At the HSE06 level, C₆H₁₂O [#7] shows a computed direct gap Eg^dir of 7.23 eV and a computed band gap including spin-orbit coupling of 7.16 eV. At the r2SCAN level, Sr₂CuP₂ [#12] shows an electronic density of states at the Fermi level N(EF) of 0.026 per eV per atom. According to r2SCAN, ThBeSn [P63/mmc] has a reflectance (λ = 450 nm) of 46 %, a reflectance (λ = 550 nm) of 47 %, a reflectance (λ = 633 nm) of 49 % and a reflectance (λ = 650 nm) of 51 %. According to r²SCAN+U+rVV10, Rb₂WOCl₅ [#107] has a number of 3p electrons per chlorine atom in filled states of 5.5 and a barycentre of the filled part of the Cl 3p band referenced to the valence band edge Ev of -2.17 eV. At the r²SCAN+rVV10 level, Pb2PdBr6 [P21/c] shows a C44 of 18.0 GPa, a C55 of 13.5 GPa, a C66 of 15.7 GPa, a C15 of -3.3 GPa, a C25 of 2.0 GPa and a C35 of 0.5 GPa. According to r2SCAN, Ta₂GaSb₃ [#115] has an average imaginary part of the interband relative permittivity (800–2500 nm) of 16. At the r2SCAN level, SrAl₂Sn₂ [#139] shows an Al quadrupolar coupling constant CQ (absolute value) of 7.87 MHz, a highest Al NQR frequency of 2.36 MHz, an EFG Vzz (Sn) of -14.7 ×10²¹ V/m² and an EFG asymmetry (Sn) of 0.00. According to r2SCAN, Sc₅Ni₄Ge₄Si₂ [#71] has a lightness in the CIE L*a*b* color space of 76, an a* coordinate in CIELAB color space of 1, a b* value of 3 and a CIELAB chroma of 3. According to r2SCAN, Cu₂MnSn₃S₈ [#166] has an atomic volume of 20.3 Å^3/atom. According to r²SCAN shifted to the HSE06 gap, Ca2TeF2 [I4/mmm] has a n⊥c (λ = 589 nm) of 2.36 and a refractive index n in the crystallographic c direction at λ = 589 nm of 2.10. According to r2SCAN, Mn3Fe3Ge2 [P-6m2] has an interband imaginary permittivity ε″ at 3 eV of 14 and an interband imaginary permittivity ε″ at 5 eV of 9.0. At the r2SCAN level, CsAg₂Hg₂F₇ [#139] shows a plasma frequency of 0.26 eV, an RMS Fermi velocity of 1.61 ×10⁵ m/s, a lowest plasma frequency ωp of 0.24 eV and a largest principal plasma frequency of 0.27 eV.